compound & symmetry & method & remark & average volume per atom [Å³ per atom] \\
\hline
ordered LaTa$_{0.5}$Nb$_{0.5}$O$_4$ & Cm & r²SCAN & - & 13.7 \\
Cu1 Sc1 Se2 & C2/m & r²SCAN & - & 20.8 \\
ordered Al$_{0.75}$In$_{0.25}$O & Amm2 & r²SCAN & - & 14.0 \\
Au3 Bi2 Na2 Rb1 & R$\bar{3}$m & DFT-LDA & - & 25.7 \\
Ir2 Ta5 Zr1 & P$\bar{4}$m2 & PET-OMat-S (machine-learned potential) & - & 17.6 \\
Ag1 Pd1 Zn2 & Fm$\bar{3}$m & GGA-PBEsol & - & 14.4 \\
Ba3WO6 & C2/m & r²SCAN & - & 16.9 \\
Co1 Ge1 Ni1 Si1 & Pmm2 & PET-OMat-S (machine-learned potential) & doubtful: it relaxed to a cell whose proportions differ from the given one's by over 8% & 12.3 \\
ordered Mg$_{0.25}$Hg$_{0.75}$S & P$\bar{4}$3m & PET-OMAD-S (machine-learned potential) & - & 24.5 \\
Ta4C2N & R-3m & GGA-PBEsol & - & 12.1 \\
Cu2 Ge1 Mn1 S4 & Fmm2 & GGA-PBEsol & - & 18.4 \\
Ba1 Ca3 Pd1 & P6$_3$/mmc & r²SCAN & - & 40.2 \\
Al3 Cu1 Ge2 Mg3 & P$\bar{6}$2m & r²SCAN & - & 17.2 \\
ordered In$_{0.8}$Ga$_{0.2}$Te$_{0.6}$Se$_{0.4}$ & R3m & GGA-PBEsol & - & 26.4 \\
Co2 Ni3 Pt1 & Amm2 & GGA-PBEsol & - & 11.4 \\
Br2 Ge1 I2 Rb2 & I4/mmm & GGA-PBEsol & - & 38.1 \\